Calculated properties

Q: What does r2SCAN meta-GGA give for SnPd6Ni in No. 123?
A: The D(E_F) with spin-orbit interaction is 0.89 per eV per atom.

Q: What does r2SCAN meta-GGA give for ScMgHfZr3 in P21/m?
A: The D(E_F) with spin-orbit interaction is 0.82 per eV per atom and the binding energy per atom relative to free atoms (SOC included) is 4.69 eV atom⁻¹.

Q: What does r2SCAN meta-GGA give for Ga6Pd7Hf4 in No. 229?
A: The D(E_F) with spin-orbit interaction is 0.49 per eV per atom.

Q: What does r2SCAN meta-GGA give for Sn3La9N2 in No. 164?
A: The D(E_F) with spin-orbit interaction is 0.80 per eV per atom.